{"formula": "wurtzite GaN", "case": "Fe_Ga–Li_Ga complex, defect charge 0, electron spin 5/2, point symmetry ~C1", "xc": "r2SCAN on HSE06 geometries", "remark": "the ground state is unsure; may be spin-contaminated", "total spin population on the Fe atoms [electrons]": 3.53, "total spin population on the Ga atoms [electrons]": 0.12, "total spin population on the Li atoms [electrons]": 0.02, "total spin population on the N atoms [electrons]": 1.33}